First-principles data

## HfSn2PtSe8 [P2/m]
LDA results
remark: doubtful: it includes the strain energy of another functional's geometry
E_form: -0.54 eV per atom

## Sc₅LuSe₄O₄ [P-1]
MACE-MPA-0 (machine-learned potential) results
E_form: -2.40 eV per atom

## Fe7Pt2Co5 [P4/mmm]
r²SCAN results
remark: doubtful: it includes the strain energy of another functional's geometry
E_form: -0.21 eV per atom

## Ca2RuAsO6 [C2/m]
MS-PBEl results
remark: doubtful: it includes the strain energy of another functional's geometry
E_form: -1.80 eV per atom

## Sr₆CTeCl₆ [P4/mmm]
GAM results
E_form: -1.50 eV per atom

## Hg₂Zn₂SSe₂Te [Amm2]
MS2 results
remark: doubtful: it includes the strain energy of another functional's geometry
E_form: -0.34 eV per atom

## Al2Ga2P3As [P3m1]
HSE06 results
remark: doubtful: it includes the strain energy of another functional's geometry
E_form: -0.58 eV per atom

## GaIn₄CuO₈ [F-43m]
r²SCAN results
E_form: -1.62 eV per atom